compound & space group & system & method & result \\
\hline
CrRh3 & Pm-3m & (111) surface, 8.6 Å film & PBEsol & density of states within about 0.2 eV of the Fermi energy 1.210 states/eV per atom; spin polarisation near the Fermi level 22.76 %; largest single-site spin moment (m$_{max}$) 2.469 μ_B \\
(101)-oriented TiY$_{8}$ surface & I4/mmm & film 8.8 angstroms in thickness & PBEsol & density of states within about 0.2 eV of the Fermi energy 1.733 states/eV per atom \\
Bi$_{2}$RhY & P4/nmm & - & BEEF-vdW & density of states within about 0.2 eV of the Fermi energy 0.697 states/eV per atom \\
Nb$_{2}$PtTe$_{6}$ & C2/m & - & BEEF-vdW & density of states within about 0.2 eV of the Fermi energy 0.279 states/eV per atom \\
(110)-oriented MgScY$_{2}$ surface & P4/mmm & film 12.4 angstroms in thickness & PBEsol & density of states within about 0.2 eV of the Fermi energy 1.712 states/eV per atom \\
Au$_{5}$Cu$_{3}$ & P4/mmm & - & r2SCAN+SOC & density of states within about 0.2 eV of the Fermi energy 0.300 states/eV per atom \\
Pt5Zn2Al & Pbam & (100) surface, 10.8 Å film & HSE06 & density of states within about 0.2 eV of the Fermi energy 0.323 states/eV per atom \\
Co3Pt2Ni4 & - & (100) film, about 11 Å thick (on the ordered crystal's own axes), with Cu for the outermost Ni & PBEsol & density of states within about 0.2 eV of the Fermi energy 1.224 states/eV per atom; spin polarisation near the Fermi level -67.75 %; largest single-site spin moment (m$_{max}$) 1.996 μ_B \\